Simulation summary

- fluorinated hexagonal (wurtzite) ZnO(10-10) with a surface F density of 11.9 nm⁻², surface Zn atom (bonded to O and 2 F, and to Cl of the adsorbate; 1.3 Å below the adsorbate-free surface's top heavy atom) beside reacted SiCl4 (split into Cl3Si (on O) and Cl (on Zn)), surface concentration Γ = 0.75 nm⁻²: r²SCAN ΔSCF on r²SCAN+rVV10 geometries (remark: its lab check passed, but had no case like this; the surface is metastable, as it has a lower form; its calibration, in a metal, may not carry over; other products may be lower) Zn 2p3/2 core-level binding energy (CLBE, from the surface's pre-adsorption vacuum level, aligned to one measured peak) 1028.68 eV
- a-InGaZnO4 (6.9 OH/nm²), surface Zn atom (bonded to 4 O; 2.6 Å below the adsorbate-free surface's top heavy atom) beside the adsorbed product of the step O-GaEt2* + H2O → O-GaEt(OH)* + C2H6 (earlier: GaEt3 binds at O-H and loses Et as C2H6), surface concentration Γ = 0.86 nm⁻²: r²SCAN ΔSCF on r²SCAN+rVV10 geometries (remark: its lab check passed, but had no case like this; one small patch, and a learned potential made the glass; the surface is metastable, as it has a lower form; its calibration, in a metal, may not carry over; the product may have lower forms) Zn 2p3/2 core-level binding energy (CLBE, from the surface's pre-adsorption vacuum level, aligned to one measured peak) 1026.18 eV